DFT results

a Th4Ge3(110) slab (I-43d) was studied in DFT-r2SCAN, where its surface energy equals 1.33 J/m². Within r2SCAN+rVV10, a Hf3W5Se10Cl6F6(120) slab (Amm2) (remark: perhaps lowered by a distortion) is found to have a surface energy of 0.54 J/m².